Calculated properties

Calculations on monoclinic LuK3I6 (space group C2, no. 5) with r2SCAN+rVV10 yield a theoretical density of 3.85 g/cm^3, a formation energy with respect to competing phases of 29 meV atom⁻¹ and an E_coh of 3.21 eV/atom.

Calculations on tetragonal CrAlYS4 (space group I-4, no. 82) with r2SCAN+rVV10 yield a theoretical density of 3.39 g/cm^3 and an E_coh of 4.95 eV/atom.